{"compound": "SrCa3Au", "space_group": "Pm-3m", "method": "DFT-r2SCAN", "volume magnetization μ_0M [T]": 0.002, "Fermi-level spin polarization [%]": 5}
{"compound": "Br4 Co1 Hg1", "space_group": "P-42c", "method": "r²SCAN+U+rVV10", "energy above the hull (EAH) [meV atom⁻¹]": 50, "volumetric mass density [g/cm³]": 5.17, "formation energy with SOC [eV per atom]": -0.559}